Computed values

Task: estimate the r²SCAN result for the potassium protactinium fluoride K₂PaF₆ (space group P4₂/mnm, No. 136).
Answer: effective mass of electrons 11.00 m_e

Task: estimate the r2SCAN+rVV10 result for Sr5Sb2O2 (space group Ima2).
Answer: effective mass of electrons 0.44 m_e

Q: What does r²SCAN give for the strontium zinc iridium oxide Sr₂ZnIrO₆ (space group I4/m, No. 87)?
A: The effective mass of electrons is 2.00 m_e.

Task: estimate the r²SCAN result for the cesium sodium mercury fluoride CsNaHg₂F₈ (space group P1̄, No. 2).
Answer: effective mass of electrons 14.00 m_e